Calculated properties

GdWO4I in C2/m, monoclinic, Mössbauer signal from 155Gd nuclei by DFT-r2SCAN -> δ(Gd) relative to the SmPd3 source 0.61 mm/s, Gd quadrupole coupling constant 3.37 mm/s, electric field gradient (EFG) Vzz at gadolinium nuclei 7.66 ×10²¹ V/m², η of the EFG at Gd 0.34
defect chalcopyrite ZnAl2Te4 by r²SCAN+rVV10 -> pressure derivative of the band gap -82.5 meV/GPa, calculated bandgap volume deformation potential αV 3.07 eV, bulk modulus of elasticity 37.2 GPa
Sc-Ni-Cu-Ga compound Sc2NiCuGa4 in Amm2, orthorhombic by DFT-r2SCAN -> product of resistivity and electron mean free path along the least favourable axis 40.2 ×10⁻¹⁶ Ω m²
Y-Mg-Ga compound YMg4Ga2 in P42/mnm, tetragonal by DFT-r2SCAN -> electric field gradient (EFG) Vzz at yttrium nuclei 2.97 ×10²¹ V/m², η of the EFG at Y 0.10, electric field gradient (EFG) Vzz at magnesium nuclei 0.65 ×10²¹ V/m², η of the EFG at Mg 0.89, magnitude of CQ(Mg) 3.14 MHz, Mg NQR frequency ν_NQR (highest line) 0.845 MHz
strontium manganese plutonium oxide Sr3Mn2PuO9 in C2/m, monoclinic by r²SCAN+U -> magnetization M 0.00 μ_B/atom
Y4GeSe3 in I4/mmm, tetragonal by DFT-r2SCAN -> ⟨q_Bader⟩(Y) 1.73 e, ⟨q_Bader⟩(Ge) -2.16 e, ⟨q_Bader⟩(Se) -1.59 e
Pt-Zn-In compound Pt9Zn2In in P4/mmm, tetragonal by DFT-r2SCAN (remark: metallic, and in good metals electrons carry most of the heat) -> Pugh's ductility index (B/G) 3.20, longitudinal wave velocity 4.23 km s⁻¹, transverse sound velocity 1.99 km s⁻¹, average speed of sound 2.24 km s⁻¹, θD 269 K, amorphous limit of the lattice thermal conductivity 0.74 W/(m K)
Ba2YCu2InO7 in P4/mmm, tetragonal by r²SCAN+U -> magnitude of CQ(In) 641 MHz, In NQR frequency ν_NQR (highest line) 107 MHz